Calculated properties

LC-ωPBE-D3(BJ)/SMD//B3LYP-D4 predicts that Si–H bond cleavage in Si(SiH3)F2-H (Si cluster model) by H2O in aqueous solution (3 further explicit waters, in pure water, associative path) (remark: this method missed its lab check) has a Gibbs free energy of the reactant complex relative to the separated reactants at 25 °C of 19.6 kJ mol⁻¹, a G(TS1) − ΣG(isolated reactants) at 25 °C (Si–O bond formation and 2 H transfers) of 43.2 kJ mol⁻¹, a free energy of the adduct intermediate relative to the isolated reactants at 25 °C of 21.9 kJ mol⁻¹, a G_rel of the second TS (Si–H bond rupture with H transfer, 25 °C, zero at the isolated reactants) of 64.8 kJ mol⁻¹ and a Gibbs free energy of the product complex relative to the separated reactants at 25 °C of -78.5 kJ mol⁻¹.
ωB97M-V/SMD//B3LYP-D4 gives H2PO4⁻-assisted hydrolysis of the Si–N bond in Si(NH2)3-NH2 (a silicon nitride cluster model) in aqueous solution (3 further explicit waters, etchant at 1 mol/L, associative path) (remark: this method missed its lab check) a Gibbs free energy of the reactant complex relative to the separated reactants at 25 °C of 12.7 kJ mol⁻¹, a Gibbs free energy of the first transition state (Si-O bond formation) relative to the separated reactants at 25 °C of 27.8 kJ mol⁻¹, a Gibbs free energy at 25 °C of adduct intermediate Int1 referenced to the infinitely separated reactants of -18.1 kJ mol⁻¹, a free energy at 25 °C of the second activated complex (2 hydrogen transfers) relative to the sum of the individual reactant free energies of 1.1 kJ mol⁻¹, a ΔG(separated reactants → adduct Int2) at 25 °C of -47.3 kJ mol⁻¹ and a ΔG(isolated reactants → TS3) at 25 °C with the Si-O bond forming in TS3 of 22.3 kJ mol⁻¹.
LC-ωPBE-D3(BJ)/SMD//B3LYP-D4 gives H2F3⁻-mediated Ge–Si bond scission in the SiGe model cluster GeH2(SiH3)-SiH3 in water (3 further explicit waters, etchant at 1 mol/L, direct path with no adduct) (remark: this method missed its lab check) a Gibbs free energy of the reactant complex relative to the separated reactants at 25 °C of 30.9 kJ mol⁻¹, a relative Gibbs energy of the TS at 25 °C (Ge-F formation, Ge-Si cleavage and 2 H transfers, separated reactants = 0) of 181.5 kJ mol⁻¹ and a Gibbs free energy of the product complex relative to the separated reactants at 25 °C of 32.8 kJ mol⁻¹.
ωB97M-V/SMD//B3LYP-D4 gives H3PO4-mediated Si–O bond scission in aqueous Si(OH)3-OZr(OH)3 (a molecular model of zirconium silicate) (3 further explicit waters, etchant at 1 mol/L, associative path) (remark: this method missed its lab check; includes the metal's uptake of water; the metal may hold too few waters; forms with a further bridge, which can be much lower, were left out) a Gibbs free energy of the reactant complex relative to the separated reactants at 25 °C of -62.3 kJ mol⁻¹, a Gibbs free energy of the first transition state (Si-O bond formation) relative to the separated reactants at 25 °C of -5.6 kJ mol⁻¹, a free energy of the adduct intermediate relative to the isolated reactants at 25 °C of -6.5 kJ mol⁻¹, a free energy of the second transition state (Si–O bond breaking) relative to the isolated reactants at 25 °C of 6.4 kJ mol⁻¹ and a Gibbs free energy of the product complex relative to the separated reactants at 25 °C of -23.5 kJ mol⁻¹.
ωB97M-V/SMD//B3LYP-D4 predicts that the aqueous cleavage of the Sn-O bond of Sn(CH3)(OH)2-OSn(OH)2CH3 (a cluster model of a tin-oxo resist) by Cl⁻ (3 further explicit waters, etchant at 1 mol/L, a path on which the metal first binds the new group) (remark: this method missed its lab check; includes the metal's uptake of water; the metal may hold too few waters; forms with a further bridge, which can be much lower, were left out) has a Gibbs free energy of the reactant complex relative to the separated reactants at 25 °C of 6.1 kJ mol⁻¹, a Gibbs free energy of the intermediate (bond intact, new non-water ligand on the metal) relative to the separated reactants at 25 °C of -26.7 kJ mol⁻¹, a free energy of the second transition state (Sn–O bond breaking) relative to the isolated reactants at 25 °C of 5.6 kJ mol⁻¹ and a Gibbs free energy of the product complex relative to the separated reactants at 25 °C of -5.7 kJ mol⁻¹.
LC-ωPBE-D3(BJ)/SMD//B3LYP-D4 predicts that the aqueous cleavage of the Si-O bond of Si(OH)3-OB(OH)3⁻ (a cluster model of borosilicate glass) by water (3 further explicit waters, in pure water, associative path) (remark: this method missed its lab check) has a Gibbs free energy of the reactant complex relative to the separated reactants at 25 °C of -1.9 kJ mol⁻¹, a Gibbs free energy at 25 °C of adduct intermediate Int1 referenced to the infinitely separated reactants of 73.8 kJ mol⁻¹, a free energy at 25 °C of the second activated complex (2 hydrogen transfers) relative to the sum of the individual reactant free energies of 99.5 kJ mol⁻¹, a ΔG(separated reactants → adduct Int2) at 25 °C of 50.2 kJ mol⁻¹, a ΔG‡ for Si-O bond cleavage via TS3 measured from the separated reactants at 25 °C of 54.6 kJ mol⁻¹ and a Gibbs free energy of the product complex relative to the separated reactants at 25 °C of 7.3 kJ mol⁻¹.
DLPNO-CCSD(T)/CBS//B3LYP-D4 plus ωB97M-V/SMD solvation predicts that silicon oxidation by aqueous H2O2 in the cluster approximation (Si-Si bond of Si(OH)F2-SiH3) (3 further explicit waters, etchant at 1 mol/L, multistep oxidation) (remark: this method missed its lab check) has a Gibbs free energy of the reactant complex relative to the separated reactants at 25 °C of 25.2 kJ mol⁻¹, a free energy of the adduct intermediate relative to the isolated reactants at 25 °C of 59.9 kJ mol⁻¹, a ΔG(25 °C) for separated reactants → TS2 (Si–Si and O–O cleavage with Si–O formation and H transfer) of 78.7 kJ mol⁻¹ and a Gibbs free energy of the product complex relative to the separated reactants at 25 °C of -529.0 kJ mol⁻¹.
DLPNO-CCSD(T)/CBS//B3LYP-D4 plus ωB97M-V/SMD solvation predicts that the aqueous cleavage of the Si-C bond of Si(OH)3-C≡CH (a cluster model of a low-k film, as made or after a plasma) by OH⁻ (3 further explicit waters, etchant at 1 mol/L, associative path) (remark: this method missed its lab check) has a Gibbs free energy of the reactant complex relative to the separated reactants at 25 °C of -22.0 kJ mol⁻¹, a Gibbs free energy of the first transition state (Si-O bond formation and H transfer) relative to the separated reactants at 25 °C of 37.5 kJ mol⁻¹, a free energy of the adduct intermediate relative to the isolated reactants at 25 °C of -3.4 kJ mol⁻¹, a G(TS2) − ΣG(isolated reactants) for Si–C bond breaking with H transfer at 25 °C of 20.0 kJ mol⁻¹ and a Gibbs free energy of the product complex relative to the separated reactants at 25 °C of -67.7 kJ mol⁻¹.
ωB97M-V/SMD//B3LYP-D4 predicts that the aqueous cleavage of the Si-Si bond of SiH2(SiH3)-SiH3 (a cluster model of silicon) by OH⁻ (3 further explicit waters, etchant at 1 mol/L, associative path) (remark: this method missed its lab check) has a Gibbs free energy of the reactant complex relative to the separated reactants at 25 °C of 32.4 kJ mol⁻¹, a Gibbs free energy of the first transition state (Si-O bond formation) relative to the separated reactants at 25 °C of 47.6 kJ mol⁻¹, a Gibbs free energy at 25 °C of adduct intermediate Int1 referenced to the infinitely separated reactants of 36.4 kJ mol⁻¹, a G(TS2) − G(separated reactants) for the Si–Si bond-breaking step at 25 °C of 54.0 kJ mol⁻¹, a Gibbs free energy of the second intermediate (bond cleaved, new group on the central atom) relative to the separated reactants at 25 °C of 36.2 kJ mol⁻¹ and a Gibbs free energy of the product complex relative to the separated reactants at 25 °C of -64.3 kJ mol⁻¹.
ωB97M-V/SMD//B3LYP-D4 gives hydrolytic cleavage of the silicon–oxygen bond of the SiO2 model compound Si(OSiH3)(OH)2-OSiH3 by H3O⁺ in aqueous acid (3 further explicit waters, etchant at 1 mol/L, associative path) (remark: this method missed its lab check; probably too high, as the hydronium must stay beside the bond) a Gibbs free energy of the reactant complex relative to the separated reactants at 25 °C of 32.4 kJ mol⁻¹, a Gibbs free energy of the first transition state (Si-O bond formation) relative to the separated reactants at 25 °C of 81.6 kJ mol⁻¹, a Gibbs free energy at 25 °C of adduct intermediate Int1 referenced to the infinitely separated reactants of 81.1 kJ mol⁻¹, a TS2 free energy referenced to the free reactants (H-transfer step, T = 25 °C) of 86.8 kJ mol⁻¹, a ΔG(separated reactants → adduct Int2) at 25 °C of 77.7 kJ mol⁻¹ and a relative Gibbs energy of TS3 (Si-O scission and H transfer, 25 °C, separated reactants = 0) of 85.9 kJ mol⁻¹.
PBE0-D3(BJ)/SMD//B3LYP-D4 gives the breaking of the silicon-silicon bond in Si(OH)3-SiH3 (a molecular model of silicon) by the OH⁻ ion in water (no further explicit waters, etchant at 1 mol/L, associative path) (remark: this method missed its lab check; with so few waters the separated reactants lie too high, so the etchant seems too reactive) a Gibbs free energy of the reactant complex relative to the separated reactants at 25 °C of -60.1 kJ mol⁻¹, a Gibbs free energy of the first transition state (Si-O bond formation) relative to the separated reactants at 25 °C of -1.0 kJ mol⁻¹, a Gibbs free energy at 25 °C of adduct intermediate Int1 referenced to the infinitely separated reactants of -35.9 kJ mol⁻¹, a Gibbs free energy of the second intermediate (bond cleaved, new group on the central atom) relative to the separated reactants at 25 °C of -78.1 kJ mol⁻¹, a relative Gibbs energy of the third transition state (hydrogen transfer, 25 °C, separated reactants = 0) of -69.9 kJ mol⁻¹ and a Gibbs free energy of the product complex relative to the separated reactants at 25 °C of -130.9 kJ mol⁻¹.
LC-ωPBE-D3(BJ)/SMD//B3LYP-D4 predicts that the aqueous oxidation of the Si-Si bond of Si(SiH3)2(OH)-SiH3 (a cluster model of silicon) by H2O2 with H3O⁺ (3 further explicit waters, etchant at 1 mol/L, its parts already together, one-step oxidation) (remark: this method missed its lab check) has a Gibbs free energy of the reactant complex relative to the separated reactants at 25 °C of 14.4 kJ mol⁻¹, a Gibbs energy of the transition state relative to the separated reactants (2 Si-O bonds form, Si-Si breaks, O-O breaks and 3 H transfers, 25 °C) of 139.5 kJ/mol and a Gibbs free energy of the product complex relative to the separated reactants at 25 °C of -505.7 kJ mol⁻¹.
ωB97M-V/SMD//B3LYP-D4 predicts that H3PO4 attack on Si(OH)3-OB(OH)3⁻, a cluster representing borosilicate glass, with Si–O bond breaking in aqueous medium (3 further explicit waters, etchant at 1 mol/L, associative path) (remark: this method missed its lab check) has a Gibbs free energy of the reactant complex relative to the separated reactants at 25 °C of -11.2 kJ mol⁻¹, a Gibbs free energy of the first transition state (Si-O bond formation) relative to the separated reactants at 25 °C of 37.8 kJ mol⁻¹, a Gibbs free energy at 25 °C of adduct intermediate Int1 referenced to the infinitely separated reactants of 35.2 kJ mol⁻¹, a TS2 free energy referenced to the free reactants (H-transfer step, T = 25 °C) of 47.8 kJ mol⁻¹, a ΔG(separated reactants → adduct Int2) at 25 °C of 18.1 kJ mol⁻¹ and a relative Gibbs energy of TS3 (Si-O scission and H transfer, 25 °C, separated reactants = 0) of 28.7 kJ mol⁻¹.
r2SCAN-D4/SMD//B3LYP-D4 gives the aqueous cleavage of the As-O bond of As(OH)2-OAs(OH)2 (a cluster model of the native oxide of a III-V compound of As) by HF with H3O⁺ (3 further explicit waters, etchant at 1 mol/L, its parts already together, direct path with no adduct) (remark: this method missed its lab check) a Gibbs free energy of the reactant complex relative to the separated reactants at 25 °C of 13.5 kJ mol⁻¹, a relative Gibbs energy of the TS at 25 °C (As-F formation, As-O cleavage and 2 H transfers, separated reactants = 0) of 50.3 kJ mol⁻¹ and a Gibbs free energy of the product complex relative to the separated reactants at 25 °C of -2.5 kJ mol⁻¹.
PBE0-D3(BJ)/SMD//B3LYP-D4 gives the aqueous cleavage of the Si-O bond of SiF3-OSi(OH)2F (a cluster model of SiO2) by water (helped by H3PO4) (3 further explicit waters, etchant at 1 mol/L, associative path) (remark: this method missed its lab check) a Gibbs free energy of the reactant complex relative to the separated reactants at 25 °C of 3.6 kJ mol⁻¹, a Gibbs free energy at 25 °C of adduct intermediate Int1 referenced to the infinitely separated reactants of 11.7 kJ mol⁻¹, a TS2 free energy referenced to the free reactants (H-transfer step, T = 25 °C) of 19.7 kJ mol⁻¹, a ΔG(separated reactants → adduct Int2) at 25 °C of 7.3 kJ mol⁻¹, a relative Gibbs energy of TS3 (Si-O scission and H transfer, 25 °C, separated reactants = 0) of 37.2 kJ mol⁻¹ and a Gibbs free energy of the product complex relative to the separated reactants at 25 °C of 22.6 kJ mol⁻¹.
LC-ωPBE-D3(BJ)/SMD//B3LYP-D4 gives Ge-Si bond breaking by F⁻(aq) in SiGe modeled as a GeH2(OH)-SiH3 cluster (3 further explicit waters, etchant at 1 mol/L, associative path) (remark: this method missed its lab check) a Gibbs free energy of the reactant complex relative to the separated reactants at 25 °C of 31.3 kJ mol⁻¹, a Gibbs free energy at 25 °C of adduct intermediate Int1 referenced to the infinitely separated reactants of 51.1 kJ mol⁻¹, a Gibbs free energy of the second intermediate (bond cleaved, new group on the central atom) relative to the separated reactants at 25 °C of 148.6 kJ mol⁻¹, a Gibbs free energy of intermediate 3 (bond cleaved, new group on the central atom) relative to the separated reactants at 25 °C of 150.9 kJ mol⁻¹, a Gibbs free energy of the fourth transition state (H transfer) relative to the separated reactants at 25 °C of 152.3 kJ mol⁻¹ and a Gibbs free energy of the product complex relative to the separated reactants at 25 °C of 31.6 kJ mol⁻¹.
ωB97M-V/C-PCM//B3LYP-D4 gives HF attack on GeH(GeH3)2–OH (molecular model of germanium) in water with cleavage of the Ge–O bond (3 further explicit waters, etchant at 1 mol/L, associative path) (remark: this method missed its lab check) a Gibbs free energy of the reactant complex relative to the separated reactants at 25 °C of 27.1 kJ mol⁻¹, a G(TS1) − ΣG(isolated reactants) at 25 °C (Ge–F bond formation and 4 H transfers) of 71.0 kJ mol⁻¹, a free energy of the adduct intermediate relative to the isolated reactants at 25 °C of 4.2 kJ mol⁻¹ and a Gibbs free energy of the product complex relative to the separated reactants at 25 °C of 11.1 kJ mol⁻¹.
ωB97M-V/C-PCM//B3LYP-D4 gives the aqueous cleavage of the Si-Cl bond of Si(SiH3)3-Cl (a cluster model of silicon after a halogen's etch) by HO2⁻ (keeping its O-O bond) (3 further explicit waters, etchant at 1 mol/L, associative path) (remark: this method missed its lab check) a Gibbs free energy of the reactant complex relative to the separated reactants at 25 °C of 33.8 kJ mol⁻¹, a free energy of the adduct intermediate relative to the isolated reactants at 25 °C of -1.7 kJ mol⁻¹, a relative Gibbs energy of TS2 (Si-Cl cleavage and H transfer, 25 °C, separated reactants = 0) of 10.7 kJ mol⁻¹ and a Gibbs free energy of the product complex relative to the separated reactants at 25 °C of -69.3 kJ mol⁻¹.
ωB97M-V/SMD//B3LYP-D4 gives the attack of HF2⁻(aq) that breaks the Al–O bond of Al(OH)2(H2O)-OSi(OH)3 (a cluster representing aluminum silicate) (3 further explicit waters, etchant at 1 mol/L, a path on which the metal first binds the new group) (remark: this method missed its lab check; includes the metal's uptake of water; the metal may hold too few waters; forms with a further bridge, which can be much lower, were left out) a Gibbs free energy of the reactant complex relative to the separated reactants at 25 °C of -10.3 kJ mol⁻¹, a Gibbs free energy of the first transition state (Al-F bond formation and H transfer) relative to the separated reactants at 25 °C of 2.8 kJ mol⁻¹, a free energy of intermediate 1 (bond not yet cleaved, new ligand other than water bound to the metal) at 25 °C with respect to the separated reactants of -48.3 kJ mol⁻¹, a G_rel(TS2) at 25 °C (Al–F bond making, isolated reactants = 0) of -25.4 kJ mol⁻¹, a Gibbs free energy of the second intermediate (bond intact, new non-water ligand on the metal) relative to the separated reactants at 25 °C of -85.0 kJ mol⁻¹ and a Gibbs free energy of TS3 (3 H transfers) relative to the separated reactants at 25 °C of -25.4 kJ mol⁻¹.
ωB97M-V/C-PCM//B3LYP-D4 gives the InCl2(H2O)-NH2 + H2O2 reaction in water (In–N bond oxidation, cluster model of InN) (3 further explicit waters, etchant at 1 mol/L, multistep oxidation) (remark: this method missed its lab check; includes the metal's uptake of water; the metal may hold too few waters) a Gibbs free energy of the reactant complex relative to the separated reactants at 25 °C of 3.2 kJ mol⁻¹, a Gibbs free energy of the intermediate (bond intact, new non-water ligand on the metal) relative to the separated reactants at 25 °C of -17.8 kJ mol⁻¹ and a Gibbs free energy of the product complex relative to the separated reactants at 25 °C of -109.2 kJ mol⁻¹.
LC-ωPBE-D3(BJ)/SMD//B3LYP-D4 gives the aqueous cleavage of the Ge-Ge bond of GeH3-GeH3 (a cluster model of germanium) by F⁻ (3 further explicit waters, etchant at 1 mol/L, direct path with no adduct) (remark: this method missed its lab check) a Gibbs free energy of the reactant complex relative to the separated reactants at 25 °C of 31.8 kJ mol⁻¹, a Gibbs energy of the first intermediate relative to the separated reactants (with the bond broken and a new group on the center, 25 °C) of 156.2 kJ/mol, a Gibbs free energy of the second intermediate (bond cleaved, new group on the central atom) relative to the separated reactants at 25 °C of 155.2 kJ mol⁻¹, a relative Gibbs energy of the third transition state (hydrogen transfer, 25 °C, separated reactants = 0) of 165.5 kJ mol⁻¹ and a Gibbs free energy of the product complex relative to the separated reactants at 25 °C of 61.0 kJ mol⁻¹.
LC-ωPBE-D3(BJ)/SMD//B3LYP-D4 gives Si–N bond cleavage in the silicon nitride cluster model Si(OH)3-N(SiH3)2 by HF with acetic acid in aqueous solution (3 further explicit waters, etchant at 1 mol/L, its parts already together, associative path) (remark: this method missed its lab check) a Gibbs free energy of the reactant complex relative to the separated reactants at 25 °C of 13.7 kJ mol⁻¹, a Gibbs free energy of the first transition state (Si-F bond formation) relative to the separated reactants at 25 °C of 59.1 kJ mol⁻¹, a Gibbs free energy at 25 °C of adduct intermediate Int1 referenced to the infinitely separated reactants of 31.1 kJ mol⁻¹, a free energy at 25 °C of the second activated complex (2 hydrogen transfers) relative to the sum of the individual reactant free energies of 65.3 kJ mol⁻¹, a ΔG(separated reactants → adduct Int2) at 25 °C of 14.6 kJ mol⁻¹ and a ΔG‡ for Si-N bond cleavage via TS3 measured from the separated reactants at 25 °C of 25.7 kJ mol⁻¹.
LC-ωPBE-D3(BJ)/SMD//B3LYP-D4 predicts that Si–N bond cleavage by H3PO4 together with H3O⁺ in the silicon nitride cluster model Si(NHSiH3)3-NH2 in aqueous solution (3 further explicit waters, etchant at 1 mol/L, its parts already together, associative path) (remark: this method missed its lab check) has a Gibbs free energy of the reactant complex relative to the separated reactants at 25 °C of -20.4 kJ mol⁻¹, a Gibbs free energy at 25 °C of adduct intermediate Int1 referenced to the infinitely separated reactants of -34.4 kJ mol⁻¹, a TS2 free energy referenced to the free reactants (H-transfer step, T = 25 °C) of -37.4 kJ mol⁻¹, a ΔG(separated reactants → adduct Int2) at 25 °C of -61.4 kJ mol⁻¹, a ΔG‡ for Si-N bond cleavage via TS3 measured from the separated reactants at 25 °C of -42.1 kJ mol⁻¹ and a Gibbs free energy of the product complex relative to the separated reactants at 25 °C of -99.9 kJ mol⁻¹.
PBE0-D3(BJ)/SMD//B3LYP-D4 gives the aqueous cleavage of the Si-F bond of Si(OSiH3)2(OH)-F (a cluster model of fluorinated SiO2) by water (3 further explicit waters, in pure water, associative path) (remark: this method missed its lab check) a Gibbs free energy of the reactant complex relative to the separated reactants at 25 °C of 9.2 kJ mol⁻¹, a Gibbs free energy of the first transition state (Si-O bond formation) relative to the separated reactants at 25 °C of 45.0 kJ mol⁻¹, a Gibbs free energy at 25 °C of adduct intermediate Int1 referenced to the infinitely separated reactants of 34.2 kJ mol⁻¹, a free energy at 25 °C of the second activated complex (3 hydrogen transfers) relative to the sum of the individual reactant free energies of 53.9 kJ mol⁻¹, a ΔG(separated reactants → adduct Int2) at 25 °C of 49.9 kJ mol⁻¹ and a G_rel of TS3 (breaking Si···F bond, 2 H transfers, zero at separated reactants, 25 °C) of 63.3 kJ mol⁻¹.
LC-ωPBE-D3(BJ)/SMD//B3LYP-D4 gives the aqueous cleavage of the Si-O bond of SiH(OSiH3)2-OSiH3 (a cluster model of hydrogen silsesquioxane) by H3PO4 (3 further explicit waters, etchant at 1 mol/L, associative path) (remark: this method missed its lab check) a Gibbs free energy of the reactant complex relative to the separated reactants at 25 °C of 32.5 kJ mol⁻¹, a Gibbs free energy of the first transition state (Si-O bond formation) relative to the separated reactants at 25 °C of 77.6 kJ mol⁻¹, a free energy of the adduct intermediate relative to the isolated reactants at 25 °C of 71.4 kJ mol⁻¹ and a Gibbs free energy of the product complex relative to the separated reactants at 25 °C of 22.8 kJ mol⁻¹.
PBE0-D3(BJ)/SMD//B3LYP-D4 gives the aqueous cleavage of the Ge-H bond of GeH(GeH3)2-H (a cluster model of germanium) by HF with H3O⁺ (3 further explicit waters, etchant at 1 mol/L, its parts already together, direct path with no adduct) (remark: this method missed its lab check) a Gibbs free energy of the reactant complex relative to the separated reactants at 25 °C of 26.6 kJ mol⁻¹, a transition-state Gibbs energy with respect to the separated reactants at 25 °C (Ge-F bond forming, Ge-H bond breaking, 3 hydrogen transfers) of 130.1 kJ mol⁻¹ and a Gibbs free energy of the product complex relative to the separated reactants at 25 °C of 18.2 kJ mol⁻¹.
LC-ωPBE-D3(BJ)/SMD//B3LYP-D4 predicts that Si–O bond cleavage in the silicon oxynitride cluster model Si(NHSiH3)2(OH)-OSiH3 by HF2⁻ in aqueous solution (3 further explicit waters, etchant at 1 mol/L, associative path) (remark: this method missed its lab check) has a Gibbs free energy of the reactant complex relative to the separated reactants at 25 °C of 24.3 kJ mol⁻¹, a Gibbs free energy of the first transition state (Si-F bond formation) relative to the separated reactants at 25 °C of 49.5 kJ mol⁻¹, a free energy of the adduct intermediate relative to the isolated reactants at 25 °C of 34.0 kJ mol⁻¹, a relative Gibbs energy of TS2 (Si-O cleavage and H transfer, 25 °C, separated reactants = 0) of 56.5 kJ mol⁻¹ and a Gibbs free energy of the product complex relative to the separated reactants at 25 °C of 16.2 kJ mol⁻¹.
ωB97M-V/SMD//B3LYP-D4 gives the aqueous cleavage of the Si-N bond of Si(OH)3-N(SiH3)2 (a cluster model of silicon nitride) by HF with H3O⁺ (3 further explicit waters, etchant at 1 mol/L, its parts already together, associative path) (remark: this method missed its lab check) a Gibbs free energy of the reactant complex relative to the separated reactants at 25 °C of 25.9 kJ mol⁻¹, a G(TS1) − ΣG(isolated reactants) at 25 °C (Si–F bond formation and 2 H transfers) of 53.2 kJ mol⁻¹, a free energy of the adduct intermediate relative to the isolated reactants at 25 °C of 1.7 kJ mol⁻¹, a free energy of the second transition state (Si–N bond breaking) relative to the isolated reactants at 25 °C of 12.4 kJ mol⁻¹ and a Gibbs free energy of the product complex relative to the separated reactants at 25 °C of -32.9 kJ mol⁻¹.
PBE0-D3(BJ)/SMD//B3LYP-D4 predicts that aqueous-phase B–O bond scission by H2O in the B(OH)2–OSi(OH)3 cluster model of borosilicate glass (3 further explicit waters, in pure water, associative path) (remark: this method missed its lab check) has a Gibbs free energy of the reactant complex relative to the separated reactants at 25 °C of 3.1 kJ mol⁻¹, a Gibbs free energy of the first transition state (B-O bond formation) relative to the separated reactants at 25 °C of 39.5 kJ mol⁻¹, a Gibbs free energy at 25 °C of adduct intermediate Int1 referenced to the infinitely separated reactants of 28.7 kJ mol⁻¹, a TS2 free energy referenced to the free reactants (H-transfer step, T = 25 °C) of 36.5 kJ mol⁻¹, a ΔG(separated reactants → adduct Int2) at 25 °C of 34.9 kJ mol⁻¹ and a relative Gibbs energy of TS3 (B-O scission and H transfer, 25 °C, separated reactants = 0) of 47.1 kJ mol⁻¹.
LC-ωPBE-D3(BJ)/SMD//B3LYP-D4 gives the aqueous cleavage of the Si-Si bond of SiH2(OH)-SiH2F (a cluster model of silicon) by water (3 further explicit waters, in pure water, associative path) (remark: this method missed its lab check) a Gibbs free energy of the reactant complex relative to the separated reactants at 25 °C of 15.0 kJ mol⁻¹, a G(TS1) − ΣG(isolated reactants) at 25 °C (Si–O bond formation and 2 H transfers) of 75.3 kJ mol⁻¹, a free energy of the adduct intermediate relative to the isolated reactants at 25 °C of 71.3 kJ mol⁻¹, a G(TS2) − G(separated reactants) for Si–Si breaking with 2 H transfers at 25 °C of 116.5 kJ mol⁻¹ and a Gibbs free energy of the product complex relative to the separated reactants at 25 °C of -93.1 kJ mol⁻¹.
ωB97M-V/C-PCM//B3LYP-D4 gives the aqueous oxidation of the Ge-Si bond of Ge(OSiH3)2(SiH3)-SiH3 (a cluster model of SiGe under its native oxide) by peracetic acid (3 further explicit waters, etchant at 1 mol/L, multistep oxidation) (remark: this method missed its lab check) a Gibbs free energy of the reactant complex relative to the separated reactants at 25 °C of 26.6 kJ mol⁻¹, a G(TS1) − ΣG(isolated reactants) at 25 °C (Ge–O bond formation and 3 H transfers) of 77.3 kJ mol⁻¹, a Gibbs free energy at 25 °C of adduct intermediate Int1 referenced to the infinitely separated reactants of 65.2 kJ mol⁻¹, a Gibbs energy of the second transition state relative to the separated reactants (Si-O forms and Ge-O breaks, 25 °C) of 89.4 kJ/mol, a Gibbs energy of the second intermediate relative to the separated reactants (with the bond whole, 25 °C) of 76.5 kJ/mol and a Gibbs energy of the third transition state relative to the separated reactants (Ge-O forms, Ge-Si breaks, O-O breaks and H transfer, 25 °C) of 87.1 kJ/mol.
PBE0-D3(BJ)/SMD//B3LYP-D4 predicts that the aqueous cleavage of the Si-O bond of SiH2(SiH3)-OH (a cluster model of silicon) by HF with H3O⁺ (3 further explicit waters, etchant at 1 mol/L, its parts already together, associative path) (remark: this method missed its lab check) has a Gibbs free energy of the reactant complex relative to the separated reactants at 25 °C of 23.9 kJ mol⁻¹, a G(TS1) − ΣG(isolated reactants) at 25 °C (Si–F bond formation and 2 H transfers) of 46.8 kJ mol⁻¹, a free energy of the adduct intermediate relative to the isolated reactants at 25 °C of 17.6 kJ mol⁻¹ and a Gibbs free energy of the product complex relative to the separated reactants at 25 °C of 6.6 kJ mol⁻¹.